Simulation summary

compound; symmetry; system; method; result
Ir-Cu-Ga compound Ir2CuGa; Fm-3m; -; r2SCAN+D3(BJ); "density of states within about 0.2 eV of the Fermi level 0.898 states/eV per atom; mean Fermi velocity 4.101 10⁵ m/s"
Pd2InAl; P4/mmm; -; DFT-LDA; formation energy -0.7 eV per atom
Mg-Rh compound MgRh5; R32; +1.2% biaxial strain in the (0001) plane; HSE06 hybrid DFT; "density of states within about 0.2 eV of the Fermi level 0.927 states/eV per atom; energy relative to the unstrained cell 4.329 meV/atom; mean in-plane stress, positive in tension 4.446 GPa"
zirconium lead oxide (ZrPbO4); I41/a; -; GGA-PBEsol; formation energy -2.2 eV per atom